Calculated properties

Calculations on VZnCd2 [P4/mmm] with MACE-MPA-0 (machine-learned potential) yield a C44 of 45.18 GPa, a maximum phonon frequency at Γ (simulation cell) of 190.7 1/cm, a Hill-averaged Poisson ratio of 0.304, a polycrystalline P-wave velocity of 3.857 km s⁻¹, an isotropic aggregate VS of 2.046 km s⁻¹ and a Debye temperature derived from elastic moduli of 260.4 K.

Calculations on MgVCo4Ga2 [P4/mmm] with OFR2 yield a DOS within ~0.2 eV of EF of 0.617 states/eV per atom, a spin polarization near the Fermi level of 74.26 % and a maximum local spin moment of 0.384 μ_B.

Calculations on Mo2ReS3Se3 [Cm] with SOGGA yield a DOS within ~0.2 eV of EF of 0.444 states/eV per atom.

With PBEsol+SOC, we obtain for UIrGe2 [Immm] (remark: doubtful) a calculated bandgap of 0.00 eV.

Calculations on FeCoNi6 [Cmcm] (under biaxial strain of +1% in the (010) plane) with PBEsol yield a unit cell dimension a of 4.967 angstrom, a b of 13.75 angstrom, a length of lattice vector c of 4.965 angstrom, a calculated density of 9.149 g/cm^3, an average nearest-neighbor distance ⟨dNN⟩ of 2.442 angstrom and a minimum distance from Ni to its nearest neighbors of 2.437 angstrom.

With r²SCAN, we obtain for Ba2UAg2S5 [C2/m] a magnetic moment of 0.20 μB/atom.

With HSE06+D3, we obtain for C4H7BrINS2 [Cc] (-4.5% [100] uniaxial strain) a calculated min. direct gap of 3.661 eV.

With r²SCAN, we obtain for Zr3GaN [Cmcm] (+2% [001] uniaxial strain) a DOS within ~0.2 eV of EF of 0.521 states/eV per atom, an energy difference ΔE with respect to the unstrained lattice of 4.853 meV/atom and a uniaxial tensile stress (negative in compression) of 4.500 GPa.

Calculations on Nb5Fe [C2/m] with SevenNet-l3i5 (machine-learned potential) yield a lowest optical-branch frequency at the BZ center (negative for an imaginary mode) of 76.90 1/cm.

Calculations on MnNbRh2 [P4/mmm] with SevenNet-l3i5 (machine-learned potential) (remark: doubtful: it relaxed to a cell whose proportions differ from the given one's by over 8%) yield a lowest optical-branch frequency at the BZ center (negative for an imaginary mode) of -73.82 1/cm.

Calculations on In5Al3As4Sb4 [R3m] with HSE03 yield a V/N of 29.6 Å³ per atom.

With LDA+U, we obtain for SrZnSSe [R3m] an electron band mass of 0.14 mₑ.